1. amorphous Ga2O3, Ga atom (bonded to 5 O at 1.91 to 2.03 Å), defect-free, quenched sample 6: HSE06 on r²SCAN geometries (remark: such values missed their lab check; a learned potential made the glass) ⁷¹Ga NMR quadrupolar coupling parameter C_Q 16.4 MHz
2. OH-terminated amorphous Ta2O5 (4.7 OH nm⁻²), C atom (in C9H24N3Zr; bonded to 3 H and N; one of 3 alike) of the adsorbed product of the step O-H* + Zr(NEtMe)4 → O-Zr(NEtMe)3* + HNEtMe, coverage 0.79 per nm²: r²SCAN+rVV10 (remark: one small patch, and a learned potential made the glass; the surface is metastable, as it has a lower form; the product may have lower forms) minimum C–H bond length 1.09 Å, length of the longest carbon–hydrogen bond 1.10 Å, C-N bond distance 1.45 Å, height above the topmost non-hydrogen atom of the adsorbate-free surface 1.8 Å
3. SiO2/Si(001) interface, Si dangling bond (backed by three Si, a centre of the Pb family) near the interface, 0.9 Å into the Si from interface 1, total charge 0, reaction: Si• + H2 → Si-H + H: r²SCAN + harmonic transition-state theory (remark: one path at one site in one model; the released atom ends up bonded, not free; only H's modes are counted; no tunnelling; the same calculation in HSE06 missed its lab check) k_H/k_D for the forward reaction at 125 °C 4.8, k_H/k_D for the forward reaction at 400 °C 2.9
4. lone Zr adatom at a step of Pt(100) whose edge runs along a close-packed row: RPBE (remark: the adatom is metastable, as it's lower once it enters or rearranges the surface) step-foot site energy referenced to the terrace -0.410 eV